First-principles data

GaInP2 (Cm) / HSE06@PBE / calculated band gap 1.60 eV [experiment: Ga0.5In0.5P (alloy, F-43m): band gap = 1.9 eV (298 K, direct, random alloy (disordered Ga/In))]
NiPt4Mo2Si5 (Pm), Sb_Si (site 5 of 5), 1/10 substitution / PET-OMAD-S (machine-learned potential) / ΔE_sub 0.84 eV
PdLi, film with its surfaces parallel to the (11-20) planes, thickness ~10 Å, Ag replacing the outermost Li atoms / DFT-PBEsol / average nearest-neighbor distance 2.551 Å / vertical height h between the lowest and highest atoms 8.638 Å / minimum distance d_min from a substitution site to any atom in the rest of the slab 2.657 Å
Pt4Pd2Ge3 (Amm2) / DFT (LDA) / cell volume per atom 14.7 Å³/atom
SnK4I6 (Pbam) / PET-OMat-S+D3(BJ) (machine-learned potential) / arithmetic mean of the Voigt and Reuss shear moduli 6.63 GPa / polycrystalline Young's modulus (Hill) 17.04 GPa / highest zone-center phonon frequency of the computed cell 144.3 cm-1 / VRH Poisson's ratio 0.285 / aggregate compressional wave velocity VP 2.377 km/s / transverse acoustic velocity vT in polycrystalline form 1.303 km/s
HfSTe (P3m1) / r²SCAN+rVV10+SOC (remark: doubtful: it includes the strain energy of another functional's geometry) / E_form -1.40 eV/atom
monoclinic hafnia, neutral V_Hf, 24-atom simulation cell, O-rich chemical potentials / DFT (r2SCAN) (remark: doubtful: it includes the strain energy of another functional's geometry) / formation energy 6.99 eV
α-HAlO2, (110)-oriented surface, 6.9 Å thick film / DFT-PBEsol (remark: doubtful: it includes the strain energy of another functional's geometry) / E_surf 2.36 J/m² [experiment: HAlO2 (boehmite, Cmcm): mean surface energy = 0.5 J/m²]
Ga2In2AlP5 (I-4m2) / r²SCAN+rVV10 / cell volume per atom 22.2 Å³/atom
ZrTi3N4 (C2/m), (010) surface, 4.6 Å film / DFT-PBEsol / average nearest-neighbor distance 2.043 Å / separation of the film's two opposite outermost atomic planes 2.987 Å / smallest interatomic separation 2.002 Å
HfTa4C5 (tetratantalum hafnium pentacarbide) (C2/m) / DFT-PBEsol / density of electronic states g(E) within roughly 0.4 eV on either side of the Fermi level 0.284 states/eV per atom
Ge5Si3 (P3m1), Bi_Ge (site 4 of 5), 1/45 substitution / GFN1-xTB (tight binding) / calculated largest Eg near the Fermi energy 0.231 eV / calculated energy separation between the highest filled and lowest empty states 0.000 eV
Al2InP2As (P3m1), Sn_In, 1/4 substitution / DFT-PBE (remark: doubtful) / M_tot per cell 0.442 Bohr magnetons / largest atomic spin magnetic moment 0.052 Bohr magnetons
AgNa3I4 (P-43m) / DFT-PBE / ε(0) 4.8
Mn2CoFe2 (I4mm), neutral V_Mn (next to 8 Fe), 25-atom supercell, elemental reference states / DFT-PBEsol / formation energy 2.32 eV
SnPbGe2Bi4Te10 (P1) / PET-OMAD-S (machine-learned potential) / transverse acoustic velocity vT in polycrystalline form 1.500 km/s / Debye temperature (elastic) 155.6 K
IrSi (iridium monosilicide) (P213), (001)-oriented surface, 4.7 Å thick film / DFT-PBEsol / average nearest-neighbor distance 2.395 Å / separation of the film's two opposite outermost atomic planes 2.923 Å / smallest interatomic separation 2.389 Å
PtMgO2 (R-3m), neutral Pt_Mg, 28-atom supercell / optB88-vdW / density of electronic states g(E) within roughly 0.4 eV on either side of the Fermi level 0.633 states/eV per atom
Mo3W (P4/mmm), (110)-oriented surface, 4.4 Å thick film / DFT-PBEsol / calculated band gap 0.00 eV
W4S3O5 (Cm) / optB88-vdW / direction-averaged hole mass mh (harmonic mean) 0.609 mₑ
Ni2Mn3Si (Fd-3m), neutral Si_Ni, 24-atom supercell / DFT-PBEsol / density of electronic states g(E) within roughly 0.4 eV on either side of the Fermi level 0.806 states/eV per atom / spin polarization ratio near the Fermi energy -18.39 % / M_tot per cell 39.94 Bohr magnetons / largest atomic spin magnetic moment 3.171 Bohr magnetons
3R-niobium disulphide, freestanding sheet, 2-layer-thick film / DFT (LDA) / work function φ 6.44 eV
Ga3InSe4 (P21/m), freestanding sheet, number of layers: 1 / r²SCAN+D3(BJ) / E_form -0.61 eV/atom
CoFeSi2 (P21) / DFT (r2SCAN) / calculated band gap 0.00 eV